monoclinic HfO2 in P21/c, F on O's site next to Ti on Hf's site, charge 0, spin 1/2, on the O site with 3 Hf at a mean 2.08 Å, about C1 symmetry, nucleus: O with 1 Ti at 2.10 Å and 3 Hf at 2.13 to 2.23 Å, 2.1 Å from the atom with the most spin by r2SCAN on HSE06 geometries (remark: in a test radical the isotropic part was over 25% off the all-electron value) => Fermi contact hyperfine coupling a_iso of ¹⁷O -0.09 MHz, anisotropic ¹⁷O hyperfine coupling constant b (A∥ = a + 2b) -2.16 MHz